| Formula | Case | Method | Remark | Peak cross-section of the O K-edge absorption (1st of 3 peaks) [Mb] | Peak cross-section of the O K-edge absorption (2nd of 3 peaks) [Mb] | Peak cross-section of the O K-edge absorption (3rd of 3 peaks) [Mb] |
|---|---|---|---|---|---|---|
| non-crystalline InGaZnO₄ formed by cooling at 270 kelvin per picosecond | O atom (neighbours Zn at 2.06 Å (which has 5 O), In at 2.10 Å (5 O), In at 2.14 Å (6 O), In at 2.30 Å (7 O)), defect-free, melt-quenched sample 4, broadened by 1 eV, energy scale aligned to the experimental peak of ZnO | LAK with a full core hole on r2SCAN geometries | not checked against measurements; a learned potential made the glass | 0.97 | 0.73 | 0.74 |